Computed values

Q: What does r2SCAN+U give for IrNi16LiO18 in P312, No. 149?
A: The bulk modulus is 205 GPa.

Task: estimate the r²SCAN result for RuCo2V in Cmcm, No. 63.
Answer: bulk modulus 215 GPa